DFT results

HSE06 hybrid DFT run on zirconium silicate (ZrSiO₄) (space group I4₁/amd, no. 141), Ga dopant on a Si site finished: Ga–O nearest-neighbour bond length for charge +1 = 1.73 Å, Ga dopant offset from the lattice site at q = +1 = 0.28 Å, Ga–O nearest-neighbour bond length for charge 0 = 1.76 Å, Ga dopant offset from the lattice site at q = 0 = 0.20 Å, Ga–O nearest-neighbour bond length for charge -1 = 1.80 Å, Ga dopant offset from the lattice site at q = -1 = 0.00 Å